First-principles data

Formula, Case, Functional, Remark, Energy cost of releasing both volatile products from the surface into the gas phase [eV]
H-Ge(111) surface with each top Ge atom singly terminated, "etch step (*Ge)GeF3 + HF(g) + H2O(g) → *GeH + GeF4(g) + H2O(g) (HF breaking the last Ge-Ge back bond, with H2O as the proton's relay; once the site has reacted with 2 HF), 1.25 nm² surface cell", RPBE//r²SCAN+rVV10, not checked against measurements; a better way to the gas may need less; may include the relief of strain in an etched pit; other bonds change too; the product probably lies well above its usual form, -0.11